DFT results

Task: estimate the r2SCAN+rVV10 result for a surface Si atom (bonded to 4 Ni and Si, and to O of the adsorbate; level with the adsorbate-free surface's top heavy atom) beside intact adsorbed iPrOH on clean NiSi(010) (Pnma setting, b the shortest axis) (coverage 0.89 per nm²) (remark: the thin slab distorts; the surface is metastable, as it has a lower form).
Answer: smallest bond length d(Si–Ni) 2.23 Å, max. Si-Ni bond distance 2.41 Å, d(Si–Si) 2.45 Å and bond length between surface Si and adsorbate O 1.85 Å